At the r2SCAN+rVV10 level, single In atom on freestanding 1H-MoTe2 monolayer with an Te divacancy formed by removing the top and bottom Te atoms of one column (adatom binding site, substrate supercell of 61 atoms) shows a HOMO level, with the atom-side vacuum level as zero of -4.68 eV and an absolute LUMO level on the vacuum scale, atom side of -4.12 eV.
According to r2SCAN+rVV10, a free-standing (0001) film of 8 cation layers cut from α (corundum, R-3c) Al2O3 (indexed on a 4.8 × 4.8 × 13.0 Å cell, with 1 × (O replaced by 2 F) on each face per 20 Å² cell) (remark: not checked against measurements) has a surface stress f along the 4.75 Å cell axis (f > 0 for tension) of -1.11 N/m, a transverse surface stress (90° to the 4.75 Å cell axis, tensile > 0) of -0.22 N/m and a magnitude of the surface stress fxy (x along the 4.75 Å cell edge) of 0.92 N/m.
At the B2GP-PLYP-D3(BJ)//ωB97X-D3(BJ) level, gaseous Si2Cl6 (name: hexachlorodisilane (HCDS)) shows a vertical ionization energy of 10.58 eV and an ionization energy (adiabatic) of 9.76 eV.
According to rev-vdW-DF2//r2SCAN+rVV10, a full inhibitor layer of butanoic acid (bound by nPrCOOH + OH* → C4H7O2* + H2O) on a-HfO2 (6.7 OH/nm²) (supercell area 1.19 nm², surface density 5.0 molecules per nm²) (remark: r2SCAN+rVV10 missed its lab check on layers' densities and losses; one patch of a glass that a learned potential made) has an average reaction energy per molecule of -0.56 eV and a ΔE for re-adding the most weakly bound molecule to the layer of -0.13 eV.